Q: What does r²SCAN give for Al17P6 in P-4m2?
A: The E_f is -0.3 eV/atom.

Q: What does r²SCAN give for SrCrO4 in I41/a?
A: The E_f is -2.5 eV/atom.
Experimentally, SrCrO4 (monoclinic, P21/c) has a formation enthalpy of -1435 kJ/mol, or -2.479 eV/atom.

Q: What does r²SCAN give for PtGeS in No. 29?
A: The E_f is -0.7 eV/atom.

Task: estimate the r²SCAN result for RbK3Ta4O12 in No. 229.
Answer: E_f -2.9 eV/atom